a-InGaZnO₄ (cooling rate 270 K/ps), Zn atom (neighbours O at 1.96, 2.03, 2.05 and 2.07 Å; H at 1.74 Å; nearest metal Zn at 2.74 Å; 1.74 Å from the defect) at interstitial H (charge 0; as H on metal; nearest metals Zn at 1.7 Å, In at 2.1 Å, Ga at 2.7 Å, Zn at 2.8 Å and Ga at 3.0 Å) by r2SCAN (remark: a learned potential made the glass; the structure isn't a minimum in HSE06; this form is never the stable one in HSE06) → l = 0 component of the spin population in the atom's PAW augmentation sphere -0.006 electrons, p-orbital spin population in the atom's PAW sphere 0.001 electrons, atomic d spin population ρ_d within the PAW radius 0.064 electrons